Computed values

RPBE ΔSCF on r2SCAN+rVV10 geometries gives a surface Cu atom (bonded to 9 Cu, and to O of the adsorbate; 0.1 Å above the adsorbate-free surface's top heavy atom) beside intact adsorbed Si(OEt)4 on clean Cu(111) (surface coverage 0.67 nm⁻²) (remark: its lab check passed, but had no case like this) a binding energy of the Cu 2p3/2 photoemission line (zero at the Fermi level, calibrated using one measured line) of 932.50 eV and a binding energy offset of the copper 2p3/2 photoemission peak from the substrate's own peak of -0.31 eV.